Calculated properties

* InGaZnO₄ (space group P2/m), Oᵢ center, ordered cations, spin moment of 1 μB in the +1 charge state and 0 μB in the 0 charge state: HISS (remark: such values missed their lab check) lattice relaxation energy in charge state +1, starting from the relaxed structure of charge state 0 1.43 eV, Huang–Rhys S of the final charge state +1 after a vertical transition at the geometry of charge state 0 41, accepting-mode phonon energy ħΩ for charge state +1, along the +1/0 configuration coordinate 31 meV, lattice relaxation energy in charge state 0, starting from the relaxed structure of charge state +1 1.66 eV, Huang–Rhys S of the final charge state 0 after a vertical transition at the geometry of charge state +1 45, accepting-mode phonon energy ħΩ for charge state 0, along the +1/0 configuration coordinate 34 meV
* gas-phase reaction CH3CH2SH + SiCl(OSiH3)3 → HCl + Si(OSiH3)3(SCH2CH3), second reactant: a molecular model of a chloride; surface modeled: silica: ωB97M-V//ωB97X-D3(BJ) Eckart tunnelling factor κ at 100 °C for the highest TS 1, Eckart tunnelling factor κ at 200 °C for the highest TS 1, Eckart tunnelling factor κ at 300 °C for the highest TS 1, Eckart tunnelling factor κ at 400 °C for the highest TS 1
* reaction cyclo[CH(Si)CHCHCHCH]* → (Cp)* + Si* on Si-terminated Mo3Si(110): harmonic transition-state theory on optB88-vdW//rev-vdW-DF2 (remark: the same calculation in rev-vdW-DF2 missed its lab check on barriers) log10 kf(200 °C) in s⁻¹ 9.1, log10 kf(300 °C) in s⁻¹ 9.7, log10 kf(400 °C) in s⁻¹ 10.1, log10 of the reverse rate constant in s⁻¹ at 300 °C, per site at unit coverages 6.9
* clean (0001) facet of Ru, reaction C4H7O2* → C4H7O* + O* at a full inhibitor layer of butanoic acid (bound by nPrCOOH → C4H7O2* + ½ H2; 6.3 per nm²), 1.57 nm² supercell: transition-state theory on rev-vdW-DF2//r²SCAN+rVV10 (remark: r2SCAN+rVV10 missed its lab check on layers' densities and losses; the products may lie far above their lowest places) common logarithm of the rate coefficient for the reverse process (per second) at 250 °C 10.2
* NiSi (space group Pnma), Cl trapped at a vacancy of Si, Cl next to 6 Ni: PBEsol on rescaled r²SCAN geometries (remark: not checked against measurements; the small cell strains the interstitial, raising its energy) binding energy Eb between the vacancy and the Cl interstitial (zero-point vibrations omitted, positive if binding is favourable) 4.09 eV, Cl–vacancy binding energy (relative to interstitial Cl, positive for attraction, with r2SCAN ZPE correction) 4.08 eV
* protonolysis reaction MoOCl₄(g) + CH₃OH(g) → MoO(CH₃O)Cl₃(g) + HCl(g): ωB97M-V//ωB97X-D3(BJ) Eckart tunnelling factor κ at 100 °C for the highest TS 1.4, Eckart tunnelling factor κ at 200 °C for the highest TS 1.2, Eckart tunnelling factor κ at 300 °C for the highest TS 1.2, Eckart tunnelling factor κ at 400 °C for the highest TS 1.1
* gas-phase dissociative electron attachment e⁻ + GaMe(OtBu) → GaMe + OtBu⁻: B2GP-PLYP-D3(BJ)//ωB97X-D3(BJ) (remark: not checked against measurements) 0 K thermochemical limit for the reaction 0.69 eV
* (101)-oriented α-cristobalite SiO₂ with a single-silanol surface concentration of 4.9 × 10¹⁴ cm⁻², surface O atom (bonded to H and Si, and to Hf of the adsorbate; 0.1 Å above the adsorbate-free surface's top heavy atom) beside the adsorbed product of the step Si-O-H* + HfCl4 → Si-O-HfCl3* + HCl (earlier: SiCl4 binds at O-H and loses Cl as HCl, then H2O replaces the grafted group's Cl with OH, releasing HCl (three times)), θ = 0.61 nm⁻²: r²SCAN on r²SCAN+rVV10 geometries (remark: the product may have lower forms) Q_Bader of O (ground state) -1.48 e, final-state partial charge on O from Bader analysis, including the charge of the core hole -1.05 e
* the gas-phase dissociation Fe(C2H4)(CO)4 → Fe(CO)4 + C2H4: r²SCAN-D4//ωB97X-D3(BJ) (remark: not checked against measurements; the double hybrid and the other functionals disagree; a ground state's spin is unsure) 0 K bond dissociation energy 1.38 eV
* gaseous LaCl2(OiPr), name: dichloro(isopropoxo)lanthanum: ωB97X-D3(BJ) La–Cl distance (center to ligand) 2.627 Å, distance between La and O 2.130 Å, ∠Cl–La–Cl 121 deg, narrowest Cl–La–O angle 114 deg, largest ∠Cl–La–O 116 deg
* a-In–Ga–Zn–O with cation ratio In:Ga:Zn = 2:1:2, O atom (bonded to 2 In and 2 Zn; to 2 In and 1 Zn without the defect; 2.98 Å from the defect) at an O vacancy holding one H (charge -1; as H on metal; the missing O was bonded to 1 In, 1 Ga and 2 Zn; nearest metals Ga at 1.5 Å, In at 1.9 Å, Zn at 2.2 Å, In at 3.0 Å and In at 3.6 Å): LAK on r²SCAN geometries (remark: such values missed their lab check; a learned potential made the glass; metals trap two of the electrons, and in HSE06 such forms are almost never as stable as charge +1) C_Q(¹⁷O) -2.28 MHz
* ScIr₃B (space group Pm3̄m), r2SCAN-optimized geometry: r²SCAN+SOC average Fermi velocity 4.58 ×10⁵ m/s